Computed values

- tetragonal InPd4Ca2Sb3 (P-4m2, No. 115), neutral indium antisite on the palladium site (site 3 of 3), 30 atoms per supercell, pure elements as reference: r2SCAN+rVV10+SOC (remark: doubtful: it includes the strain energy of another functional's geometry) formation energy 1.30 eV
- monoclinic HfZrS3Te (Cm, No. 8): rev-vdW-DF2 formation energy -1.49 eV/atom
- orthorhombic SnMgKCsS4 (I222, No. 23): r2SCAN meta-GGA bulk modulus B0 25 GPa
- monoclinic PtHf2S3Se3 (Cm, No. 8): r2SCAN+D3(BJ) formation energy -1.24 eV/atom
- Ba2LaO3 (Immm), (010) surface, 10.6 Å film: DFT (PBEsol) WF 2.27 eV
- tetragonal Cu2Pt2Y (I4/mmm, No. 139): DFT (PBEsol) density of states within about 0.4 eV of the Fermi energy 0.352 states/eV per atom
- ZnMgSr, film, in (001) orientation,, ≈8-Å-thick layer with the outermost Sr substituted by Ca, indices in the ordered crystal's lattice basis: LDA+U+SOC density of states within about 0.2 eV of the Fermi energy 0.713 states/eV per atom
- rhombohedral TlK2SbCl6 (R3, No. 146), neutral chlorine interstitial, 30 atoms per supercell, pure elements as reference: HSE06 hybrid DFT (remark: doubtful: it includes the strain energy of another functional's geometry) formation energy 0.40 eV